triclinic Co2NiPd2Pt5Cu6 [P1] / HSE06 hybrid DFT (remark: doubtful: it includes the strain energy of another functional's geometry) / formation energy referenced to the P1 phases of Co2Ni3Pt5Cu6 and Co2Pd3Pt5Cu6: -0.674 meV atom⁻¹